{"compound": "In4AsP3", "space_group": "Amm2", "method": "HSE06 hybrid DFT", "calculated energy band gap [eV]": 1.11}
{"compound": "Al₃SiCN₃", "space_group": "Pmn2₁, no. 31", "method": "GW (G0W0@r²SCAN)", "calculated energy band gap [eV]": 5.45}